{"formula": "Zn2SnO4 (P4122) with Ta on 6.25% of the Zn sites (1.5×10²¹ cm⁻³)", "case": "periodic array of neutral dopants, site beside 6 O, at the undoped r2SCAN lattice, site symmetry 1, no spin-orbit coupling", "xc": "LAK on r2SCAN geometries", "remark": "not checked against measurements; its carriers are neither clearly free nor bound", "computed mean energy of the second-lowest minority-spin in-gap impurity band relative to the VBM [eV]": 1.97, "computed onset of the second-lowest minority-spin impurity band within the bandgap above E_VBM [eV]": 1.60, "computed top of the second-lowest minority-spin impurity band in the band gap, measured from the valence-band maximum [eV]": 2.07, "occupation of the second-lowest minority-spin in-gap impurity band [%]": 100, "fraction on Ta of the second-lowest minority-spin impurity band in the band gap [%]": 6, "contribution of the neighbors of Ta to the second-lowest minority-spin impurity band in the gap [%]": 30}